Simulation summary

* beta-hafnium oxyphosphate: r2SCAN mean Hf on-site force constant 406 N/m, mean P on-site force constant 1036 N/m, mean O on-site force constant 354 N/m
* As3Cd4Rb [R-3m, rhombohedral]: r2SCAN + SOC (remark: The undoped crystal's own electrons and holes change the coefficient by 10 μV/K or more up to 10¹⁹ per cm³ at 300 K, up to 10²⁰ at 600 K and up to 10²⁰ at 900 K, and the second set's often at heavier doping and lower temperature too. Those values, of which some even have their sign reversed, hang on the gap, and on giving electrons and holes the same relaxation time. r2SCAN usually makes a gap too narrow) undoped conductivity σ divided by scattering time τ at 300 K 1.4 ×10¹⁸ per Ω m s, undoped conductivity σ divided by scattering time τ at 600 K 4.0 ×10¹⁸ per Ω m s, undoped conductivity σ divided by scattering time τ at 900 K 6.7 ×10¹⁸ per Ω m s
* cobalt(II) hexafluoroantimonate [P-1, triclinic]: r2SCAN+U+rVV10 and HSE06 wavenumber of the most intense infrared band 584 1/cm, intensity of the strongest IR band 432 km/mol, total IR intensity 2941 km/mol, frequency of the highest polar LO mode 725 1/cm
* elpasolite Cl6Cs2HoNa, mobile holes (h⁺): HSE06 Seebeck coefficient at 900 K and a carrier concentration of 1e+18 cm⁻³ 838 uV/K, Seebeck coefficient at 900 K and a carrier concentration of 1e+19 cm⁻³ 640 uV/K, Seebeck coefficient at 900 K and a carrier concentration of 1e+20 cm⁻³ 441 uV/K, Seebeck coefficient at 900 K and a carrier concentration of 1e+21 cm⁻³ 244 uV/K
* chalcopyrite magnesium silicon arsenide [I-42d, tetragonal]: r2SCAN + SOC thermoelectric power of the undoped crystal at 900 K with density-of-states scattering -632 uV/K
* CdCsLuTe3 [Cmcm, orthorhombic]: HSE06 + SOC thermoelectric power of the undoped crystal at 900 K with density-of-states scattering 96 uV/K
* Ag2HgS2Se2Si [C2, monoclinic]: r2SCAN ε_s 14.0
* Rb2GeSi3O9 [P63/m], at 300 K: r2SCAN phonon thermal conductivity along the a axis 3.5 W/(m K), κ_ph ∥ b 3.5 W/(m K), κ_ph ∥ c 5.4 W/(m K)
* Ag2BS4Sb [Pmn21, orthorhombic]: r2SCAN (remark: signs depend on the cell's orientation) piezoelectric strain constant d15 45.9 pC/N, piezoelectric strain constant d24 -39.0 pC/N, piezoelectric strain constant d31 0.8 pC/N, piezoelectric strain constant d32 -3.8 pC/N, piezoelectric strain constant d33 3.7 pC/N
* CaGd2O4 [Fd-3m, cubic], at a temperature of 600 K: r2SCAN median mean free path (MFP) of heat-conducting phonons 65 nm, median group velocity of heat-carrying phonons 2.6 km/s, τ_median of heat-conducting phonons 22 ps
* iron pyrite (ferrous disulfide), at a temperature of 600 K: r2SCAN frequency below which phonons contribute 50% of κ_L 180 1/cm, frequency below which phonons contribute 90% of κ_L 311 1/cm
* K3VO3S [P21/m], holes: HSE06 + SOC (remark: The holes are so heavy that they may hop rather than move in bands, which the calculation assumes) Seebeck coefficient at 600 K and a carrier concentration of 1e+18 cm⁻³ 792 uV/K, Seebeck coefficient at 600 K and a carrier concentration of 1e+19 cm⁻³ 593 uV/K, Seebeck coefficient at 600 K and a carrier concentration of 1e+20 cm⁻³ 394 uV/K, Seebeck coefficient at 600 K and a carrier concentration of 1e+21 cm⁻³ 193 uV/K
* Zn2SeS [P3m1]: r2SCAN hole polaron binding energy (Fröhlich model) 35 meV, electron Fröhlich polaron binding energy 17 meV
* As3Ti4 [I-43d, cubic]: r2SCAN nearest-neighbour Ti–As distance 2.58 Å
* 4H-carborundum [P63mc, hexagonal]: r2SCAN E_nonpolar − E_polar 824 meV atom⁻¹
* chalcopyrite copper indium selenide, mobile holes (h⁺): r2SCAN + SOC (remark: The undoped crystal's own electrons and holes change the coefficient by 10 μV/K or more up to 10¹⁹ per cm³ at 300 K, up to 10²⁰ at 600 K and up to 10²⁰ at 900 K, and the second set's often at heavier doping and lower temperature too. Those values, of which some even have their sign reversed, hang on the gap, and on giving electrons and holes the same relaxation time. r2SCAN can close a real gap) Seebeck coefficient at 600 K and a carrier concentration of 1e+18 cm⁻³ -57 uV/K, Seebeck coefficient at 600 K and a carrier concentration of 1e+19 cm⁻³ 49 uV/K, Seebeck coefficient at 600 K and a carrier concentration of 1e+20 cm⁻³ 252 uV/K, Seebeck coefficient at 600 K and a carrier concentration of 1e+21 cm⁻³ 122 uV/K
* Ca8ClP5 [I-4, tetragonal], at a temperature of 300 K: r2SCAN single-grain lattice thermal conductivity κ_l (a axis, 100 nm grain) 1.6 W/(m K), phonon thermal conductivity in the b direction inside one 100 nm grain 1.6 W/(m K), intragrain lattice thermal conductivity along c for a grain size of 100 nm 1.8 W/(m K)
* CuMgP4O12 [C2/c], at 600 K: r2SCAN frequency below which phonons contribute 50% of κ_L 58 1/cm, frequency below which phonons contribute 90% of κ_L 436 1/cm
* Ga-1212 (Cu2GaO7Sr2Y), at a temperature of 600 K: r2SCAN single-grain lattice thermal conductivity κ_l (a axis, 100 nm grain) 1.2 W/(m K), phonon thermal conductivity in the b direction inside one 100 nm grain 1.9 W/(m K), intragrain lattice thermal conductivity along c for a grain size of 100 nm 2.1 W/(m K)
* Zn4O3S [I-42m], holes: r2SCAN + SOC Seebeck coefficient at 600 K and a carrier concentration of 1e+18 cm⁻³ 766 uV/K, Seebeck coefficient at 600 K and a carrier concentration of 1e+19 cm⁻³ 568 uV/K, Seebeck coefficient at 600 K and a carrier concentration of 1e+20 cm⁻³ 371 uV/K, Seebeck coefficient at 600 K and a carrier concentration of 1e+21 cm⁻³ 185 uV/K
* lithium beryllium silicate [C2221, orthorhombic], conduction electrons: r2SCAN + SOC maximum power factor divided by relaxation time at 300 K 3.1 ×10¹⁰ W/(m K² s), maximum power factor divided by relaxation time at 600 K 8.7 ×10¹⁰ W/(m K² s), maximum power factor divided by relaxation time at 900 K 16 ×10¹⁰ W/(m K² s)
* BaAgSeF [P4/nmm]: r2SCAN + SOC Seebeck coefficient at zero doping and T = 900 K -482 uV/K
* CaF6Pd [R-3, rhombohedral]: r2SCAN rms vibrational amplitude of calcium along a single axis at T = 298 K 0.129 Å, rms vibrational amplitude of palladium along a single axis at T = 298 K 0.110 Å, rms vibrational amplitude of fluorine along a single axis at T = 298 K 0.156 Å
* B3Ca4HoO10 [Cm, monoclinic]: r2SCAN powder SHG coefficient 1.45 pm/V, maximum SHG coefficient d for parallel pump and harmonic polarizations 2.17 pm/V, nonlinear optical Miller delta δ_M 0.175 pm/V